| compound | space group | system | functional | remark | result |
|---|---|---|---|---|---|
| Sc3Ru3Ge2Si | P-62m | neutral Si-on-Ru antisite, 27-atom cell | HSE06 | - | average DOS within approximately ±0.4 eV of the Fermi level 0.264 states/eV per atom |
| HfNb<sub>2</sub>IrO<sub>8</sub> | No. 65 | neutral antisite Hf on the Nb sublattice (HfNb), simulation box of 24 atoms | OFR2 | - | average DOS within approximately ±0.4 eV of the Fermi level 0.100 states/eV per atom |
| CGeSi<sub>3</sub> | No. 44 | - | r²SCAN | - | average DOS within approximately ±0.4 eV of the Fermi level 0.055 states/eV per atom |
| Ba3Ni2O6 | I4/mmm | Cd substituting for Ni, 1 in 8 | PBEsol | doubtful | average DOS within approximately ±0.4 eV of the Fermi level 0.580 states/eV per atom; degree of spin polarisation around E<sub>F</sub> -7.30 %; total spin moment m<sub>s</sub> of the cell 3.381 μB; maximum local spin moment 0.967 μB |
| 6R-TaS2 | R3m | Ce substituting for Ta (site 2 of 2), 1 in 8 | LDA+SOC | - | average DOS within approximately ±0.4 eV of the Fermi level 0.572 states/eV per atom |
| Hf<sub>3</sub>RuCu<sub>2</sub> | No. 123 | neutral vacancy on the Hf sublattice (VHf) (next to 8 Cu), simulation box of 24 atoms | r²SCAN | - | average DOS within approximately ±0.4 eV of the Fermi level 0.702 states/eV per atom |
| Rh<sub>3</sub>CuAl<sub>4</sub> | No. 47 | neutral vacancy on the Cu sublattice (VCu), simulation box of 32 atoms | PBEsol | - | average DOS within approximately ±0.4 eV of the Fermi level 0.366 states/eV per atom |
| Mn<sub>4</sub>Pd<sub>5</sub>Ag | No. 123 | - | r2SCAN-L | not the ground state | average DOS within approximately ±0.4 eV of the Fermi level 0.387 states/eV per atom; degree of spin polarisation around E<sub>F</sub> -30.96 %; maximum local spin moment 4.068 μB |
| ZrRh<sub>3</sub>Ge<sub>2</sub> | No. 194 | neutral O at an interstitial site (O<sub>i</sub>), simulation box of 36 atoms | mBEEF | - | average DOS within approximately ±0.4 eV of the Fermi level 0.323 states/eV per atom |
| L10 AuCu | - | Ge-on-Au substitution (GeAu), dopant: Ge, 25% | PBEsol+D3(BJ) | - | average DOS within approximately ±0.4 eV of the Fermi level 0.318 states/eV per atom |
| Nb<sub>5</sub>Pt<sub>4</sub>Cu | No. 123 | neutral antisite Nb on the Pt sublattice (NbPt) (site 1 of 2), simulation box of 40 atoms | rMS-RPBEl | - | average DOS within approximately ±0.4 eV of the Fermi level 0.771 states/eV per atom |
| MnCoSn4 | C2/m | - | PBEsol | - | average DOS within approximately ±0.4 eV of the Fermi level 0.572 states/eV per atom; degree of spin polarisation around E<sub>F</sub> -5.50 %; maximum local spin moment 3.377 μB |